Simulation summary

We ran r²SCAN+rVV10 on the 180° domain boundary on (21$\bar{3}$0) in wurtzite InN (kinked IDB*, kink spacing 2½ cells, migrating by kink motion, +4% biaxial strain perpendicular to the polar axis) (remark: not checked against measurements; one structure has almost no gap; small changes of the gap are unreliable) and found that its calculated band gap (of a single domain, on the supercell's k-mesh) is 0.10 eV, its calculated band gap (with the walls, on the supercell's k-mesh) is 0.03 eV, its VBM position relative to the single-domain VBM is 0.04 eV and its ΔE$_c$ relative to a single domain is -0.03 eV.
We ran PW6B95-D3(BJ)//ωB97X-D3(BJ) on the gas-phase ligand exchange Ir(EtCp)(chd) + Al(CH3)3 → Ir(CH3)(chd) + Al(EtCp)(CH3)2 (chd: 1,3-cyclohexadiene) (remark: not checked against measurements) and found that its TS enthalpy at 298 K relative to separated reactants (singlet pathway, step 2 of 2) is 72.1 kJ mol⁻¹.
We ran r²SCAN+rVV10 on HfCl4 adsorbed on a full inhibitor layer of butylphosphonic acid (bound by BuPO3H2 + OH* → PC4H10O3* + H2O; 4.5 per nm²) on hydroxylated monoclinic ZrO$_2$($\bar{1}$11) with 4.5 bridging OH nm⁻² (1.33 nm² surface unit cell) (remark: the reference layer relaxed to a lower form) and found that its closest approach of the molecule's Hf to any inhibitor O atom is 2.09 Å, its height of the precursor's Hf relative to the undisturbed layer's topmost non-H atom is -1.4 Å and its sum of the Bader net atomic charges over the adsorbed molecule is -0.10 e.
When a Ta-on-Al substitution in wurtzite aluminium nitride [No. 186] (neutral defect with 2 unpaired electrons) is calculated with HSE06 (partly with r²SCAN force constants) + T-matrix (remark: not checked against measurements; leaves out scattering by the defect's spin or reorientation), the phonon frequency at the scattering resonance is 2.9 THz.